First-principles data

Crystal; Case; Theory; Remark; Result
gaseous Ni(C2H4); name: (ethylene)nickel; ωB97M-V//ωB97X-D3(BJ); more diffuse functions might bind the anion more; "Ni 4s component of the MO hosting the attached electron after geometry relaxation of the anion 48 %; Ni 3d component of the MO hosting the attached electron after geometry relaxation of the anion 6 %; C 2p component of the MO hosting the attached electron after geometry relaxation of the anion 4 %; proportion of the added electron's orbital lying outside the occupied shells of the free atoms at the optimized anion geometry 39 %; root-mean-square (RMS) radius of the orbital occupied by the extra electron in the geometry-optimized anion 2.9 Å"
gaseous NiH; name: nickel monohydride; ωB97M-V//ωB97X-D3(BJ); a ground state's spin is unsure; "Ni 4s component of the MO hosting the attached electron after geometry relaxation of the anion 39 %; H 1s component of the MO hosting the attached electron after geometry relaxation of the anion 24 %; Ni 3d component of the MO hosting the attached electron after geometry relaxation of the anion 4 %; proportion of the added electron's orbital lying outside the occupied shells of the free atoms at the optimized anion geometry 33 %; root-mean-square (RMS) radius of the orbital occupied by the extra electron in the geometry-optimized anion 2.5 Å"